Calculated properties

Within DFT-r2SCAN, Ba2FeH6 in Fm-3m is found to have a density of 4.62 g/cm³, an energy above competing phases of -119 meV/atom and a cohesive energy of 3.07 eV/atom.
Within DFT-r2SCAN, L10 FeNi in P4/mmm is found to have a density of 8.52 g/cm³, an energy above competing phases of -8 meV/atom, a cohesive energy of 4.76 eV/atom and a states at Fermi level of 0.61 per eV per atom. When FeNi (tetrataenite, P4/mmm) is measured, the density is 8.275 g/cm³ (calculated from cell).
Within r2SCAN+rVV10, Na3BF6 in Fm-3m is found to have a density of 3.11 g/cm³, an energy above competing phases of 320 meV/atom and a cohesive energy of 4.30 eV/atom.
Ge2P2S6 in Pc was studied in r2SCAN+rVV10, where its volume equals 23 Å³ per atom.